Computed values

compound & space group & system & theory & remark & ²⁷Al isotropic hyperfine coupling constant [MHz] & ²⁷Al anisotropic hyperfine constant b (A∥ = a + 2b) [MHz] \\
\hline
α-Al2O3 & - & Ru_i defect, charge +1, spin 1/2, about Ci symmetry, nucleus: Al with 6 O at 1.82 to 1.99 Å, 3.73 Å from the atom with the most spin, mean of 2 alike & DD-PBE0 on HSE06 geometries & the isotropic part lacks core polarization & 8.18 & 1.01 \\
wurtzite AlN & P63mc & Hf on Al's site next to Sc on Al's site, charge -1, spin 1, about Cs symmetry, nucleus: Al with 4 N at 1.80 to 1.91 Å, 3.2 Å from the atom with the most spin, mean of 2 alike & HSE06 & the isotropic part lacks core polarization & 13.3 & 0.76 \\